Calculations on N_O (site 4 of 4) in monazite-type CaSeO4 (1 out of 16) with DFT-r2SCAN yield a calculated ε(lowest unoccupied) − ε(highest occupied) of 1.629 eV. With DFT-HSE06, we obtain for CuRaB2O5 (C2) a calculated ε(lowest unoccupied) − ε(highest occupied) of 3.859 eV and a largest atomic spin magnetic moment of 0.756 Bohr magnetons. Calculations on Nb_Al (site 3 of 3) in Al4CO4 (Cmc21) (doped with 6.25% niobium) with HISS yield a calculated ε(lowest unoccupied) − ε(highest occupied) of 2.463 eV and a total magnetic moment per cell of 2 Bohr magnetons. Calculations on Cd_Fe in FeRb3O3 (C2/m) (1 out of 4) with vdW-DF-cx yield a calculated ε(lowest unoccupied) − ε(highest occupied) of 0.139 eV. With DFT-r2SCAN, we obtain for neutral Zn_Te in ZnCd3S3Te (P3m1) (simulation box of 32 atoms) a calculated ε(lowest unoccupied) − ε(highest occupied) of 0.189 eV. With DFT-HSE06, we obtain for Zn_W (site 2 of 2) in gamma-WO3 (1 out of 8) a calculated ε(lowest unoccupied) − ε(highest occupied) of 0.000 eV, a total magnetic moment per cell of 4 Bohr magnetons and a largest atomic spin magnetic moment of 0.828 Bohr magnetons. Calculations on Si substituting for Al (site 3 of 5) in InAl5As2Sb4 (P3m1) (1 in 20) with revM06 (remark: doubtful: a missing or small moment may come from starting with too little spin, or none) yield a calculated ε(lowest unoccupied) − ε(highest occupied) of 0.000 eV, a total magnetic moment per cell of 0.000 Bohr magnetons and a largest atomic spin magnetic moment of 0.000 Bohr magnetons. With DFT-PBEsol, we obtain for Ge_O in rutile SnO2 (doped with 25% germanium) a calculated ε(lowest unoccupied) − ε(highest occupied) of 0.000 eV. Calculations on neutral Bi_Sb in In2SbBi (P-4m2) (simulation box of 32 atoms) with r²SCAN+D4 yield a calculated ε(lowest unoccupied) − ε(highest occupied) of 0.000 eV. Calculations on Sn2Ge13Si (P3m1) with DFT-r2SCAN yield a calculated ε(lowest unoccupied) − ε(highest occupied) of 0.000 eV. With DFT-HSE06, we obtain for Bi_Te (site 2 of 8) in Zn3Hg5Te8 (P1) (1 out of 16) a calculated ε(lowest unoccupied) − ε(highest occupied) of 0.000 eV. Calculations on Pb_Ag in GaAgTe2 (P-4m2) (1 out of 8) with DFT-r2SCAN yield a calculated ε(lowest unoccupied) − ε(highest occupied) of 0.000 eV. With r²SCAN+rVV10, we obtain for P_Se (site 2 of 3) in MoWSe3Te (P-6m2) (1 out of 18) a calculated ε(lowest unoccupied) − ε(highest occupied) of 0.000 eV and a calculated maximum gap around the Fermi energy of 0.211 eV. Calculations on Pb_In (next to 2 P and 2 Sb) in In4PAsSb2 (P-4m2) (1 out of 16) with PBEsol+D3(BJ) yield a calculated ε(lowest unoccupied) − ε(highest occupied) of 0.000 eV. With r²SCAN+D3(BJ), we obtain for As substituting for S (site 3 of 7) in ZrSn3S7Se (P1) (1 in 14) a calculated ε(lowest unoccupied) − ε(highest occupied) of 0.032 eV. With rVV10, we obtain for Sn_Sb in Bi2Sb2STe5 (P-1) (1 out of 6) a calculated ε(lowest unoccupied) − ε(highest occupied) of 0.000 eV. Calculations on neutral v_V in VSr3N3 (Cmcm) (simulation box of 28 atoms) with DFT-PBEsol yield a calculated ε(lowest unoccupied) − ε(highest occupied) of 0.000 eV. Calculations on As_Te (6-fold site) in ZrIn3Y3Te8 (R-3m) (doped with 6.25% arsenic) with DFT-PBEsol yield a calculated ε(lowest unoccupied) − ε(highest occupied) of 0.000 eV. With DFT-HSE06, we obtain for neutral V_O (site 1 of 4) in Cu2UP2O10 (C2/m) (simulation box of 30 atoms) a calculated ε(lowest unoccupied) − ε(highest occupied) of 1.002 eV, a total magnetic moment per cell of 0.000 Bohr magnetons and a largest atomic spin magnetic moment of 0.787 Bohr magnetons. With BLYP, we obtain for neutral V_H (site 1 of 2) in HfSeH2 (R3m) (simulation box of 32 atoms) a calculated ε(lowest unoccupied) − ε(highest occupied) of 0.000 eV. With DFT (LDA), we obtain for Te_S in Co2Na5S4Br (Imm2) (1 out of 12) a calculated ε(lowest unoccupied) − ε(highest occupied) of 0.129 eV. Calculations on Rh substituting for Si in orthorhombic SiS2 (Ibam) (10% Rh) with DFT-HSE06 yield a calculated ε(lowest unoccupied) − ε(highest occupied) of 1.429 eV, a total magnetic moment per cell of 1 Bohr magnetons and a largest atomic spin magnetic moment of 0.490 Bohr magnetons. Calculations on a neutral Sn vacancy (next to 2 Si and 2 Sn) in Sn3Ge8Si (Pmm2) (24-atom cell) with N12 yield a calculated ε(lowest unoccupied) − ε(highest occupied) of 0.000 eV. Calculations on In substituting for Sr in Sr2AlNbO6 (Fm-3m) (1 in 8) with DD-r²SCANH yield a calculated ε(lowest unoccupied) − ε(highest occupied) of 2.062 eV, a total magnetic moment per cell of 1 Bohr magnetons and a largest atomic spin magnetic moment of 0.509 Bohr magnetons.